Zn4Cd6SeSTe8 (P1) by PBE0 (remark: doubtful: it includes the strain energy of another functional's geometry) -> ΔH_mix relative to Zn₂Cd₃SeTe₄ (Cm) and Zn₂Cd₃STe₄ (Cm) 0.137 meV per atom